Calculated properties

Within r2SCAN+rVV10, CsMnO2 (space group No. 227) is found to have a formation energy from the elements of -1.89 eV/atom.